TiO2-II (Pbcn) / PBE / E_f -3.04 eV per atom; vs experiment: TiO2 (phase not stated): formation enthalpy -218 kcal/mol (291 K, crystalline)
lanthanum yttrium aluminum oxide (La2YAl3O9) (P-3m1) / HSE06@PBE / calculated band-gap energy 4.95 eV